Computed values

Task: estimate the r2SCAN meta-GGA result for an O atom (bonded to 2 Ga and 1 Zn; 2.50 Å from the defect) at interstitial H (charge -1; as H on metal; nearest metals Zn at 1.7 Å, Zn at 1.7 Å, Zn at 2.8 Å, Zn at 3.1 Å and Ga at 3.2 Å) in amorphous Ga-Zn oxide (Ga:Zn = 1:1) (remark: such values missed their lab check; a learned potential made the glass; usually not the lowest form at this charge).
Answer: quadrupole coupling C_Q of ¹⁷O 5.47 MHz and field-gradient asymmetry η 0.44

Q: What does r²SCAN+rVV10 give for a surface Mo atom (bonded to H and 10 Mo, and to Si of the adsorbate; level with the adsorbate-free surface's top heavy atom; one of 2 alike) beside intact adsorbed SiH3 on clean Mo(110) (at a coverage of 0.89/nm²) (remark: at best metastable, as a reacted form is lower)?
A: The bond length Mo-H is 1.84 Å, the shortest bond length Mo-Mo is 2.71 Å, the longest bond length Mo-Mo is 3.16 Å and the bond length Mo-Si (to the adsorbate) is 2.52 Å.